First-principles data

* Si2C (space group Fd-3m): DFT (PBEsol) density of states within about 0.4 eV of the Fermi level 0.264 states/eV per atom, shear modulus (Hill average) 53.84 GPa, Young's modulus (Hill average) 140.7 GPa, elastic constant C11 187.5 GPa, elastic constant C12 88.50 GPa, elastic constant C44 56.94 GPa
* PbSi3Ge4 (space group P3m1): revPBE density of states within about 0.4 eV of the Fermi level 0.143 states/eV per atom
* SrLiSn (space group No. 194), (0001) biaxial strain, ε = +1.5%: TPSS (remark: doubtful) density of states within about 0.4 eV of the Fermi level 0.220 states/eV per atom
* Ta₂Mo₂S₅Se₃ (space group No. 6): DFT (PBE) (remark: doubtful) density of states within about 0.4 eV of the Fermi level 0.455 states/eV per atom
* antiperovskite MgCCo₃, magnetic ordering: ferromagnetic: DFT (PBEsol) density of states within about 0.4 eV of the Fermi level 0.906 states/eV per atom, spin polarisation near the Fermi level -27.78 %, largest spin moment on one atom 0.387 μB
* RuCo₅ (space group No. 164): DFT (LDA) density of states within about 0.4 eV of the Fermi level 1.143 states/eV per atom, spin polarisation near the Fermi level -31.14 %, largest spin moment on one atom 1.582 μB
* CsOs₂O₆ (space group No. 227): DFT (r2SCAN) density of states within about 0.4 eV of the Fermi level 0.605 states/eV per atom
* CoNi₄Si₁₀ (space group No. 87), (001) plane strained biaxially by +2%, remaining dimensions unchanged: DFT (r2SCAN) density of states within about 0.4 eV of the Fermi level 0.218 states/eV per atom, mean in-plane stress, positive in tension 6.882 GPa
* ZrWMo₂S₈ (space group No. 25), ε = +2% along [100], all other strain components zero: PBE+D3(BJ) (remark: doubtful: the average over energy may be far from the value at the Fermi level itself, and can even change the other way) density of states within about 0.4 eV of the Fermi level 0.305 states/eV per atom
* WFeCo2P2 (space group Pmc21), -4.5% biaxial strain in the (001) plane, other dimensions held: DFT (PBE) density of states within about 0.4 eV of the Fermi level 0.697 states/eV per atom, spin polarisation near the Fermi level -9.35 %, largest spin moment on one atom 1.746 μB, mean in-plane stress, positive in tension -32.24 GPa
* InAlBN3 (space group P-3m1), on the lattice of GaAlBN3: DFT (LDA) density of states within about 0.4 eV of the Fermi level 0.136 states/eV per atom
* TiMn₂ (space group No. 194): DFT (LDA) density of states within about 0.4 eV of the Fermi level 1.318 states/eV per atom
* HfV₃Si₈ (space group No. 38), ε = +1.5% along [001], all other strain components zero: rSCAN density of states within about 0.4 eV of the Fermi level 0.472 states/eV per atom
* ZrPt₃Se₅Te₃ (space group No. 156), (0001) biaxial strain, ε = +2%: PBE+D3(BJ) density of states within about 0.4 eV of the Fermi level 0.342 states/eV per atom, energy relative to the unstrained cell 8.419 meV/atom, mean in-plane stress, positive in tension 2.921 GPa
* TaNbO₄ (space group No. 47), ε = +1% along [010], all other strain components zero: DFT (PBEsol) density of states within about 0.4 eV of the Fermi level 0.428 states/eV per atom, energy relative to the unstrained cell 1.844 meV/atom, uniaxial stress, positive in tension 5.488 GPa
* NbW₂Mo (space group No. 12), 67% unlike-species pairs, C2/m ordering: DFT (PBE) density of states within about 0.4 eV of the Fermi level 0.447 states/eV per atom